reaction Rh(Me-amd)(CO)2* + H* → Rh(CO)2* + HMe-amd* on Rh(111) precovered with 10.2 H per nm², 1.57 nm² cell, HMe-amd: N,N'-dimethylacetamidine, Me-amd: N,N'-dimethylacetamidinate
functional: optB88-vdW//rev-vdW-DF2
remark: the same calculation in rev-vdW-DF2 missed its lab check on clean surfaces' barriers; a ligand is bound by another atom than usual; the barrier may be far too high, as the path may not begin at the reactant's lowest pose; DFT didn't follow the whole path
barrier height from the separately adsorbed reactants: 0.94 eV

dissociation of adsorbed CH2C(O)CHC(CH2)O into adsorbed CH2C(O)CHC(CH)O and H on the Al/Ru-terminated RuAl(110) surface
functional: optB88-vdW//rev-vdW-DF2
remark: the same calculation in rev-vdW-DF2 missed its lab check
activation energy from the adsorbed reactant: 0.35 eV

InF3(01-12) facet, ligand transfer F* + BBr3 → Br* + BFBr2, which hands Br to a top In atom (originally bonded to 6 F), 1.17 nm² cell
functional: HSE06-D3(BJ)//r²SCAN+rVV10
remark: not checked against measurements
adsorption energy before reaction (negative if bound): -1.70 eV
energy of the separated products relative to the separated reactants: -1.27 eV
ΔE from separated reactants to adsorbed products, prior to desorption: -1.34 eV

m-HfO2, zirconium–hydrogen complex (Zr_{Hf}–H_{i}), charge 0, spin 1/2, about C1 symmetry, nucleus: Hf with 7 O at 2.05 to 2.25 Å, 3.53 Å from the atom with the most spin
functional: PBEsol on HSE06 geometries
remark: this charge is never the stable one
Voronoi atomic spin population ρ: 0.015 electrons

the reaction Si2H6* + Cl* → SiH3SiH2* + HCl* on Si-terminated TiSi(210) (axes b < c < a)
functional: RPBE//rev-vdW-DF2
remark: an adsorbate has partly split; only an estimate, as no saddle converged
barrier height from the separately adsorbed reactants: 1.31 eV

SiGe (F-43m) at 6.25% Cd occupancy of the Ge site (1.5×10²¹ Cd atoms per cm³), ordered alloy, periodic array of neutral dopants, at the undoped r2SCAN lattice, no spin-orbit coupling
functional: LAK on r²SCAN geometries
remark: not checked against measurements
height of the L valley above the bottom of the conduction band in the pure host: 0.450 eV

amorphous InGaO_x (In/Ga = 1/1), 12 O atoms (those within 4 Å of the defect) at interstitial H (charge -1; as H on metal; nearest metals Ga at 1.6 Å, In at 2.0 Å, Ga at 2.7 Å, In at 2.7 Å and Ga at 3.3 Å)
functional: r2SCAN
remark: not checked against measurements; a learned potential made the glass; usually not the lowest form at this charge; without the cell's charged background, about 0.2 eV higher per unit of positive charge
mean initial-state ΔEB(O 1s) relative to the same atoms with no defect: -0.07 eV

clean Ir(111), Ru atom (in O3Ru; bonded to 3 O, and to Ir of the surface) of the adsorbed product of the step RuO4 → RuO3* + O*, coverage 0.98 per nm²
functional: PBEsol ΔSCF on r²SCAN+rVV10 geometries
remark: its lab check passed, but had no case like this; its calibration, in a metal, may not carry over; the product may have lower forms; less sure for a transition metal in a compound
Ru 3d5/2 core-level binding energy relative to EF (calibrated against one experimental peak): 281.73 eV

In2O3:Br (Ia-3, [Br] = 4.8×10²⁰ cm⁻³, 1.04% of O sites), periodic array of neutral dopants, at the undoped r2SCAN lattice, no spin-orbit coupling
functional: LAK on r²SCAN geometries
remark: not checked against measurements
EF − EC (rigid-band approximation, undoped host at the same electron concentration): 0.813 eV
rigid-band DOS at EF of the host at the same n-type carrier concentration: 1.1e+21 per eV per cm³

diffusion of the interstitial F along the Σ5 (210)[001] symmetric tilt grain boundary in CsCl-type NiAl
functional: PBEsol
remark: not checked against measurements
segregation energy of the defect from the NiAl lattice interior (negative = trapped at the boundary): -2.04 eV

amorphous In-Ga-Zn-O (In:Ga:Zn = 2:1:1), O atom (of those within 4 Å) whose 1s level changes most at an O vacancy (charge 0)
functional: r²SCAN with half a core hole
remark: such values missed their lab check; a learned potential made the glass; some sites may ionize in a larger cell; some sites include a lasting rearrangement of the glass
mean shift of the O K-edge absorption onset for the 3 sites coordinated by 3 In and 1 Zn, relative to the same atom in the defect-free structure: -0.15 eV
O K-edge NEXAFS onset shift from the defect-free reference at the same atom, averaged over 3 sites with 4 In nearest neighbors: -0.20 eV
averaged shift in the absorption threshold energy of the O K edge relative to the same atom without the defect, 3 sites bonded to 1 In, 1 Ga and 2 Zn: -0.25 eV
defect-induced shift of the O K-edge XANES centroid for the same atom (mean of 33 sites): -0.14 eV
ΔE_centroid (O K-edge XAS, same atom with defect minus without, min over 33 sites): -0.64 eV
change in centroid energy of an atom's O K-edge absorption on introducing the defect, highest of 33 sites: 0.42 eV

aqueous [Ti(C6H5O3)(OH)(H2O)3]²⁺, octahedral, singlet, ligand bound by 1 carbonyl O and 1 phenolic O; ligand, in any protonation state: maltolate
functional: B3LYP-D4/C-PCM with 12 explicit outer waters
mean Ti–O(phenolic) bond length: 1.900 Å
average of the Ti–O(C=O) bond lengths: 2.100 Å
mean bond length ⟨Ti–OH⟩: 1.801 Å
⟨r(Ti–OH2)⟩: 2.027 Å
number of solute–outer water hydrogen bonds with the solute as donor: 7
no. of H-bonds accepted from outer H₂O: 1